| Formula | Space group | System | Functional | Result |
|---|---|---|---|---|
| 4H-SiC | - | Pt dopant on a Si site, 4H polytype, Si(h) site, q = -1, S = 3/2, ~C_3v | PBEsol on HSE06 geometries | N↑ − N↓ summed over all C atoms 1.58 electrons; N↑ − N↓ summed over all Pt atoms 0.91 electrons; N↑ − N↓ summed over all Si atoms 0.51 electrons |
| cubic diamond (C) | - | substitutional Rh, spin-1/2 defect with charge 0 in a roughly C_3v configuration | PBEsol on HSE06 geometries | N↑ − N↓ summed over all C atoms 0.73 electrons; N↑ − N↓ summed over all Rh atoms 0.27 electrons |
| β-Ga2O3 | C2/m | C on O's site next to Fe on Ga's site, charge +3, spin 2, on the Ga site with 6 O at a mean 2.00 Å and the O site with 3 Ga at a mean 1.87 Å, about Cs symmetry | DD-PBE0 on HSE06 geometries | N↑ − N↓ summed over all C atoms 0.00 electrons; N↑ − N↓ summed over all Fe atoms 3.68 electrons; N↑ − N↓ summed over all Ga atoms 0.03 electrons; N↑ − N↓ summed over all O atoms 0.29 electrons |